Calculated properties

1. L12 MgAg3: revPBE average DOS within approximately ±0.2 eV of the Fermi level 0.282 states/eV per atom, average Fermi velocity 12.72 10⁵ m/s
2. delta1-molybdenum mononitride: DFT (PBE) average DOS within approximately ±0.2 eV of the Fermi level 0.559 states/eV per atom, average Fermi velocity 6.146 10⁵ m/s